First-principles data

HfBa2S4 (I4/mmm), (001) biaxial strain, ε = -0.75% by HLE16 => computed E_g^dir 1.286 eV
ordered Ge0.75Si0.25O2 (Cmmm) by HSE => computed E_g^dir 4.399 eV
Zn5MgS4Se2 (P3m1) by optPBE-vdW => computed E_g^dir 1.464 eV
ordered Cs0.5Rb0.5Te (Pmc21), (001) biaxial strain, ε = +1% by vdW-DF-cx => computed E_g^dir 1.100 eV
ferroelectric orthorhombic HfO2, (001) biaxial strain, ε = -1% by TPSS => computed E_g^dir 4.681 eV [measured: unstrained HfO2 (phase not stated): smallest direct gap = 5.9 eV]
BeCdSe2 (P-4m2), +1% biaxial strain in the (001) plane by GGA-PBEsol => computed E_g^dir 1.467 eV
GeSi2 (I41/amd), [100] axis strained uniaxially by +1% by GGA-PBEsol => computed E_g^dir 0.281 eV
HfLa2SrO6 (R-3) by PBEsol0 => computed E_g^dir 6.386 eV